gaseous Pt(PMe3), name: (trimethylphosphine)platinum
functional: binary-encounter-Bethe (BEB) theory on G0W0 levels//ωB97X-D3(BJ)
remark: not checked against measurements
electron-impact TICS at 8 eV: 0.527 Å²
electron-impact TICS at 10 eV: 2.37 Å²
electron-impact TICS at 12 eV: 4.12 Å²
electron-impact TICS at 15 eV: 7.06 Å²
electron-impact TICS at 20 eV: 12.2 Å²
electron-impact TICS at 30 eV: 18.8 Å²

transition state for diffusion of O into the ferromagnetic Ni(111) surface, the most weakly bound atom of an adsorbed layer of 4.2 O atoms/nm² (2 per cell), with the others left on the surface, between its most stable site up to 2.15 Å deep and that 2.15 to 4.3 Å deep
functional: rev-vdW-DF2
frozen-host vibration frequency of the oxygen atom for the softer of its two modes transverse to the path: 698 cm^-1
frequency ν of the stiffer of the two O vibrations perpendicular to the diffusion path, host held fixed: 699 cm^-1

amorphous In-Ga-Zn-O (In:Ga:Zn = 1:2:1), In atom (bonded to 5 O; 3.00 Å from the defect) at interstitial H (charge +1; as a hydroxyl; nearest metals Ga at 2.3 Å, Ga at 2.6 Å, In at 2.7 Å, Ga at 2.8 Å and In at 3.0 Å)
functional: DFT-r2SCAN
remark: not checked against measurements; a learned potential made the glass; without the cell's charged background, about 0.2 eV higher per unit of positive charge; with the core hole its sign may differ
initial-state ΔBE(In 1s) vs. the In mean in the defect-free film: -0.10 eV
In 1s binding energy shift in the initial-state approximation, relative to the same atom without the defect: 0.22 eV

Ta substituting for Zr in amorphous ZrB₂, mean over sites
functional: DFT-r2SCAN
remark: not checked against measurements; a learned potential made the glass
energy of substitution with Ta and Zr chemical potentials taken from the bulk elements: 0.59 eV